Simulation summary

TeSbCl in P3m1, No. 156 was studied in rev-vdW-DF2, where its K0 equals 25 GPa.